Simulation summary

r²SCAN on HSE06 geometries gives Co_Zn in ZnO (charge +1, spin 2, about Cs symmetry, nucleus: O with 4 Zn at 1.95 to 1.98 Å, 4.96 Å from the atom with the most spin, mean of 6 alike) (remark: in a test radical the isotropic part was over 25% off the all-electron value) an isotropic ¹⁷O hyperfine constant A_iso of -0.46 MHz and an anisotropic ¹⁷O hyperfine coupling constant b (A∥ = a + 2b) of -0.28 MHz.

r²SCAN on HSE06 geometries predicts that a vacancy of Mg next to a vacancy of O in MgO (Fm-3m) (charge +1, spin 1/2, about C4v symmetry, nucleus: O with 5 Mg at 2.02 to 2.06 Å, 3.07 Å from the atom with the most spin, mean of 4 alike) (remark: in a test radical the isotropic part was over 25% off the all-electron value) has an isotropic ¹⁷O hyperfine constant A_iso of -4.12 MHz and an anisotropic ¹⁷O hyperfine coupling constant b (A∥ = a + 2b) of -6.08 MHz.

DD-PBE0 on HSE06 geometries gives the Hᵢ-Fᵢ associate in α-quartz SiO₂ (charge +1, spin 1/2, about C1 symmetry, nucleus: O with 2 Si at 1.69 to 1.81 Å, with the most spin) (remark: HSE06, which gave the structure, may spread the hole too far) an isotropic ¹⁷O hyperfine constant A_iso of -67.0 MHz, an anisotropic ¹⁷O hyperfine coupling constant b (A∥ = a + 2b) of -134 MHz, a C_Q(¹⁷O) of -13.5 MHz and a Voronoi spin population of the atom of 0.847 electrons.

PBEsol on HSE06 geometries gives Fe on Ga's site in InGaZnO4 (P2/m) (Ga and Zn ordered in rows, charge 0, spin 5/2, about Cs symmetry, nucleus: O with 1 Ga at 1.87 Å, 2 Zn at 1.98 Å and 1 Fe at 2.17 Å, 2.17 Å from the atom with the most spin) an isotropic ¹⁷O hyperfine constant A_iso of -7.34 MHz, an anisotropic ¹⁷O hyperfine coupling constant b (A∥ = a + 2b) of -2.84 MHz and a Voronoi spin population of the atom of 0.077 electrons.

HSE06 hybrid DFT gives Va_Si in zircon-type HfSiO₄ (charge -1, spin 1/2, about C1 symmetry, nucleus: O with 1 O at 1.31 Å and 2 Hf at 2.17 to 2.30 Å, 1.31 Å from the atom with the most spin) an isotropic ¹⁷O hyperfine constant A_iso of -26.6 MHz, an anisotropic ¹⁷O hyperfine coupling constant b (A∥ = a + 2b) of -48.0 MHz, a C_Q(¹⁷O) of -14.0 MHz, a η of 0.36, a Voronoi spin population of the atom of 0.262 electrons and a net s-electron spin within the atom's projector augmented-wave sphere of 0.005 electrons.

r²SCAN on HSE06 geometries gives Si_Hf in monoclinic ordered Hf₀.₅Zr₀.₅O₂ (Pc) (polar orthorhombic phase, Hf and Zr in alternate (001) planes, charge +1, spin 1/2, about C1 symmetry, nucleus: O with 1 Hf at 2.04 Å, 1 Zr at 2.14 Å and 1 O at 2.31 Å, with the most spin) (remark: in a test radical the isotropic part was over 25% off the all-electron value) an isotropic ¹⁷O hyperfine constant A_iso of -82.0 MHz and an anisotropic ¹⁷O hyperfine coupling constant b (A∥ = a + 2b) of -104 MHz.

HSE06 hybrid DFT predicts that Si_Zr in monoclinic ZrO₂ (P2₁/c) (charge -1, spin 1/2, about C1 symmetry, nucleus: O with 1 Si at 1.66 Å and 2 Zr at 2.13 to 2.22 Å, 1.66 Å from the atom with the most spin) has an isotropic ¹⁷O hyperfine constant A_iso of -63.1 MHz, an anisotropic ¹⁷O hyperfine coupling constant b (A∥ = a + 2b) of -8.58 MHz, a C_Q(¹⁷O) of -3.29 MHz, a η of 0.51, a Voronoi spin population of the atom of 0.053 electrons and a net s-electron spin within the atom's projector augmented-wave sphere of 0.007 electrons.

HSE06 hybrid DFT gives the Oᵢ-Oᵢ associate in monoclinic HfO₂ (charge +1, spin 1/2, about C1 symmetry, nucleus: O with 3 Hf at 2.07 to 2.13 Å and 1 O at 2.20 Å, 2.2 Å from the atom with the most spin) an isotropic ¹⁷O hyperfine constant A_iso of -33.1 MHz, an anisotropic ¹⁷O hyperfine coupling constant b (A∥ = a + 2b) of -30.5 MHz, a C_Q(¹⁷O) of -1.68 MHz, a η of 0.74, a Voronoi spin population of the atom of 0.177 electrons and a net s-electron spin within the atom's projector augmented-wave sphere of 0.005 electrons.

r²SCAN on HSE06 geometries gives Si on Al's site next to a vacancy of O in α-Al2O3 (R-3c) (charge -2, spin 1/2, about C1 symmetry, nucleus: O with 4 Al at 1.84 to 2.16 Å, 3.29 Å from the atom with the most spin) (remark: in a test radical the isotropic part was over 25% off the all-electron value) an isotropic ¹⁷O hyperfine constant A_iso of -28.7 MHz and an anisotropic ¹⁷O hyperfine coupling constant b (A∥ = a + 2b) of -2.64 MHz.

PBEsol on HSE06 geometries gives N on O's site next to N on O's site in beta-Ga2O3 (C2/m) (charge -1, spin 1/2, on the O site with 3 Ga at a mean 1.87 Å and the O site with 3 Ga at a mean 1.87 Å, about C2h symmetry, nucleus: O with 4 Ga at 1.88 to 2.15 Å, 2.88 Å from the atom with the most spin, mean of 4 alike) (remark: this charge is never the stable one) an isotropic ¹⁷O hyperfine constant A_iso of 3.14 MHz, an anisotropic ¹⁷O hyperfine coupling constant b (A∥ = a + 2b) of -0.18 MHz and a Voronoi spin population of the atom of -0.002 electrons.

r²SCAN on HSE06 geometries gives Al on Ge's site in rutile GeO2 (P42/mnm) (charge 0, spin 1/2, about Cs symmetry, nucleus: O with 1 Al at 1.97 Å and 2 Ge at 1.98 to 2.02 Å, with the most spin) (remark: in a test radical the isotropic part was over 25% off the all-electron value) an isotropic ¹⁷O hyperfine constant A_iso of -53.4 MHz and an anisotropic ¹⁷O hyperfine coupling constant b (A∥ = a + 2b) of -69.2 MHz.